First-principles data

compound & symmetry & functional & effective mass of electrons [m_0] \\
\hline
As2 Cd1 Ge1 Rb1 & P$\bar{1}$ & DFT-LDA & 0.30 \\